Calculated properties

| formula | case | theory | remark | result |
|---|---|---|---|---|
| near-interface Si dangling bond with three C back-bonds at Al2O3/4H-SiC(0001) | 0.8 Å into the 4H-SiC from interface 1, the Si face, (0001), of 4H-SiC against Al2O3, total charge 0, reaction: Si• + HF → Si-F + H | DFT (r2SCAN) | one path at one site in one model; a route with other bond changes is lower; only H's modes are counted, with one too many at the saddle; not checked against measurements | zero-point correction to the forward barrier (with hydrogen) -0.135 eV; zero-point correction to the forward barrier (with deuterium) -0.096 eV; zero-point correction to the reverse barrier (with hydrogen) 0.008 eV; zero-point correction to the reverse barrier (with deuterium) 0.006 eV; zero-point correction to the reaction energy (with hydrogen) -0.143 eV; zero-point correction to the reaction energy (with deuterium) -0.101 eV |
| fluorinated β-Ga2O3(010), with 2.9 terminal F and 8.7 bridging F per nm² | - | r²SCAN ΔSCF on r²SCAN+rVV10 geometries | its lab check passed, but had no case like this; the surface is metastable, as it has a lower form | core-level O 1s binding energy (interior line, about 5 Å deep, from the vacuum level, calibrated to one measured line) 537.87 eV |